Computed values

| Formula | Space group | System | Theory | Remark | Result |
|---|---|---|---|---|---|
| Y2Ag2SeS3 | Cm | at 300 K | r²SCAN | - | median heat-carrier MFP 21 nm; median group velocity vg of the heat carriers 2.0 km s⁻¹; κ-weighted median phonon relaxation time 9.6 ps |
| Gd2O3 (gadolinium oxide) | R-3c | T = 300 K | r²SCAN | - | phonon frequency at which cumulative κ_lat reaches 50% of the total 50 cm⁻¹; phonon frequency at which cumulative κ_lat reaches 90% of the total 139 cm⁻¹ |
| YTa3N6 | P21/m | electrons | r2SCAN with spin–orbit coupling | The undoped crystal's own electrons and holes change the coefficient by 10 μV/K or more up to 10¹⁸ per cm³ at 900 K, and the second set's often at heavier doping and lower temperature too. Those values hang on the gap, and on giving electrons and holes the same relaxation time. r2SCAN usually makes a gap too narrow. HSE06 gives these bands a gap of 1.29 eV | peak τ-scaled power factor σS²/τ at 300 K 5.7 ×10¹⁰ W/(m K² s); peak τ-scaled power factor σS²/τ at 600 K 12 ×10¹⁰ W/(m K² s); peak τ-scaled power factor σS²/τ at 900 K 18 ×10¹⁰ W/(m K² s) |
| BaZnPF | P4/nmm | - | HSE06 with spin–orbit coupling | - | intrinsic thermopower at 600 K -434 uV/K; intrinsic thermopower at 900 K -266 uV/K |
| Ca2LaSbO6 | P21/c | - | r²SCAN | - | percent change in lattice parameter a per 1% change in volume 0.33; percentage b-axis strain at 1% volumetric strain 0.27; per cent change in c-axis length for a unit-cell volume change of 1 per cent 0.38 |
| SrGaNbO5 | C2/c | hole carriers | r2SCAN with spin–orbit coupling | - | absolute Seebeck coefficient S(T = 600 K) at doping level N = 1e+18 cm⁻³ 776 uV/K; absolute Seebeck coefficient S(T = 600 K) at doping level N = 1e+19 cm⁻³ 578 uV/K; absolute Seebeck coefficient S(T = 600 K) at doping level N = 1e+20 cm⁻³ 380 uV/K; absolute Seebeck coefficient S(T = 600 K) at doping level N = 1e+21 cm⁻³ 186 uV/K |
| SrRu2As2 | I4/mmm | - | r²SCAN | - | closest Ru–As contact distance 2.41 angstrom; closest Sr–As contact distance 3.37 angstrom |
| IrPTe | Pbca | - | r²SCAN | - | mean on-site interatomic force constant (IFC) for Ir 284 N/m; mean on-site interatomic force constant (IFC) for P 228 N/m; mean on-site interatomic force constant (IFC) for Te 221 N/m |
| Ba5Bi2O2 | C2/m | - | r2SCAN with spin–orbit coupling | The undoped crystal's own electrons and holes change the coefficient by 10 μV/K or more up to 10¹⁹ per cm³ at 900 K, and the second set's often at heavier doping and lower temperature too. Those values hang on the gap, and on giving electrons and holes the same relaxation time. r2SCAN usually makes a gap too narrow. HSE06 gives these bands a gap of 1.11 eV | Seebeck coefficient at zero doping and 600 K with 1/τ(E) ∝ DOS(E) -462 uV/K; Seebeck coefficient at zero doping and 900 K with 1/τ(E) ∝ DOS(E) -382 uV/K |
| MgBr2 (magnesium bromide) | P-3m1 | - | r2SCAN+rVV10 and r2SCAN | - | centre of the most intense infrared absorption band 208 cm⁻¹; absolute infrared intensity of the most intense band 503 km/mol; summed IR intensity ΣI_IR 616 km/mol; maximum polar-mode LO frequency ωLO 340 cm⁻¹ |
| SrCr2As2 | I4/mmm | - | r²SCAN | - | √⟨u²⟩ per Cartesian component for Sr at 298 K 0.105 angstrom; √⟨u²⟩ per Cartesian component for Cr at 298 K 0.097 angstrom; √⟨u²⟩ per Cartesian component for As at 298 K 0.096 angstrom |
| BaCuScS3 | Cmcm | at 600 K | r²SCAN | - | grain-interior phonon thermal conductivity parallel to a at 100 nm grain size 1.8 W m⁻¹ K⁻¹; κL ∥ b (within one 100 nm grain) 0.90 W m⁻¹ K⁻¹; lattice thermal conductivity along the c axis within a single 100 nm grain 1.3 W m⁻¹ K⁻¹ |
| perovskite BiRhO3 | - | - | r²SCAN | - | Fröhlich α (electrons) 2.73; Eb (electron polaron) 71 meV; e⁻ polaron eff. mass 3.7 mₑ; hole–LO-phonon Fröhlich coupling αh 2.39; polaronic binding energy of a hole 62 meV; polaron-renormalised hole mass 2.7 mₑ |
| UWB4 | Cmmm | - | r²SCAN | - | average phonon frequency of the U atoms 131 cm⁻¹; average phonon frequency of the W atoms 163 cm⁻¹; average phonon frequency of the B atoms 600 cm⁻¹ |
| Ag2InAlSe4 | I-4 | - | HSE06 with spin–orbit coupling | - | intrinsic electrical conductivity divided by the relaxation time at 900 K 0.00037 ×10¹⁸ per Ω m s |
| CuCoGaO4 | Imma | T = 600 K | r2SCAN+U | - | phononic part of the thermal conductivity 13 W m⁻¹ K⁻¹; phonon thermal conductivity of the isotopically pure crystal 13 W m⁻¹ K⁻¹; lattice thermal conductivity at a grain size of 100 nm 7.1 W m⁻¹ K⁻¹; thermal diffusivity due to phonons 3.4 mm²/s; isochoric heat capacity Cv 3.76 MJ/(m³ K); heat-capacity-weighted mean anharmonic linewidth relative to frequency (%) 2.5 |
| MoO2Cl2·H2O | Pmn21 | - | r2SCAN+rVV10 | without LO-TO splitting | highest Γ-point phonon frequency 3716 cm⁻¹ |
| Cd2Si2AsP3 | C2 | - | r²SCAN | - | high-frequency relative permittivity 10.0; lattice contribution to the static dielectric constant 2.53; index of refraction (n) 3.16; birefringence magnitude 0.049; sub-bandgap reflectance 0.270; high-frequency polarizability α∞ 31.3 Å³ per formula unit |
| Ce(AsO4)F | Pnma | - | r²SCAN | - | hole–LO-phonon Fröhlich coupling αh 4.54; polaronic binding energy of a hole 287 meV; polaron-renormalised hole mass 10 mₑ; ⟨ħω_LO⟩ 59 meV |
| AgBiSF2 | Cmcm | - | r²SCAN | - | maximum polar-mode LO frequency ωLO 393 cm⁻¹ |
| MgZnO2 | Pmc21 | hole carriers | HSE06 with spin–orbit coupling | - | absolute Seebeck coefficient S(T = 900 K) at doping level N = 1e+18 cm⁻³ 858 uV/K; absolute Seebeck coefficient S(T = 900 K) at doping level N = 1e+19 cm⁻³ 660 uV/K; absolute Seebeck coefficient S(T = 900 K) at doping level N = 1e+20 cm⁻³ 462 uV/K; absolute Seebeck coefficient S(T = 900 K) at doping level N = 1e+21 cm⁻³ 267 uV/K |
| ilmenite-type lithium metaarsenate | - | hole carriers | r2SCAN with spin–orbit coupling | - | peak τ-scaled power factor σS²/τ at 300 K 25 ×10¹⁰ W/(m K² s); peak τ-scaled power factor σS²/τ at 600 K 31 ×10¹⁰ W/(m K² s); peak τ-scaled power factor σS²/τ at 900 K 30 ×10¹⁰ W/(m K² s) |
| Y2FeC4 | Ibam | - | r²SCAN | may be too low, without LO-TO splitting | high-frequency edge of the phonon DOS 1329 cm⁻¹ |
| Pd3P2Se6S2 | P-3m1 | n-type carriers | r2SCAN with spin–orbit coupling | - | absolute Seebeck coefficient S(T = 300 K) at doping level N = 1e+18 cm⁻³ -476 uV/K; absolute Seebeck coefficient S(T = 300 K) at doping level N = 1e+19 cm⁻³ -282 uV/K; absolute Seebeck coefficient S(T = 300 K) at doping level N = 1e+20 cm⁻³ -120 uV/K; absolute Seebeck coefficient S(T = 300 K) at doping level N = 1e+21 cm⁻³ -59 uV/K |
| BaAg2SiSe2S2 | C2 | - | r2SCAN and r2SCAN+rVV10 | signs depend on the cell's orientation | purely electronic Pockels coefficient r43 -0.58 pm/V; purely electronic Pockels coefficient r12 0.76 pm/V; purely electronic Pockels coefficient r61 0.86 pm/V; purely electronic Pockels coefficient r32 -0.51 pm/V; purely electronic Pockels coefficient r41 -0.17 pm/V; purely electronic Pockels coefficient r63 -0.22 pm/V |
| SnNbMoO6 | P42nm | at 600 K | r2SCAN+U | - | cutoff frequency for 50% of the phonon heat transport in 100 nm grains 105 cm⁻¹; cutoff frequency for 90% of the phonon heat transport in 100 nm grains 243 cm⁻¹ |
| Lu2O3 | R-3c | electrons | r2SCAN with spin–orbit coupling | - | peak τ-scaled power factor σS²/τ at 300 K 2.6 ×10¹⁰ W/(m K² s); peak τ-scaled power factor σS²/τ at 600 K 7.2 ×10¹⁰ W/(m K² s); peak τ-scaled power factor σS²/τ at 900 K 13 ×10¹⁰ W/(m K² s) |
| Na3Mn2SbO6 | C2/m | - | r2SCAN+U and HSE06 | - | εs 10.2 |
| Ge7Si25 | P1 | hole carriers | HSE06 with spin–orbit coupling | - | absolute Seebeck coefficient S(T = 300 K) at doping level N = 1e+18 cm⁻³ 475 uV/K; absolute Seebeck coefficient S(T = 300 K) at doping level N = 1e+19 cm⁻³ 284 uV/K; absolute Seebeck coefficient S(T = 300 K) at doping level N = 1e+20 cm⁻³ 127 uV/K; absolute Seebeck coefficient S(T = 300 K) at doping level N = 1e+21 cm⁻³ 32 uV/K |
| Ta3B4 | Immm | T = 300 K | r²SCAN | - | phonon frequency at which cumulative κ_lat reaches 50% of the total 117 cm⁻¹; phonon frequency at which cumulative κ_lat reaches 90% of the total 176 cm⁻¹ |
| RbNdO2 | R-3m | at 300 K | r²SCAN | - | κL along a 6.9 W m⁻¹ K⁻¹; lattice thermal conductivity along [010] 6.9 W m⁻¹ K⁻¹; c-axis phonon thermal conductivity kph 3.0 W m⁻¹ K⁻¹ |
| Sc2TeS2 | Immm | - | r2SCAN with spin–orbit coupling | The undoped crystal's own electrons and holes change the coefficient by 10 μV/K or more up to 10¹⁸ per cm³ at 900 K, and the second set's often at heavier doping and lower temperature too. Those values hang on the gap, and on giving electrons and holes the same relaxation time. r2SCAN usually makes a gap too narrow. HSE06 gives these bands a gap of 1.43 eV | undoped a-axis Seebeck coefficient at 600 K 691 uV/K; undoped a-axis Seebeck coefficient at 900 K 473 uV/K; intrinsic b-axis thermopower at 600 K -277 uV/K; intrinsic b-axis thermopower at 900 K -352 uV/K; intrinsic Scc(600 K) -127 uV/K; intrinsic Scc(900 K) -94 uV/K |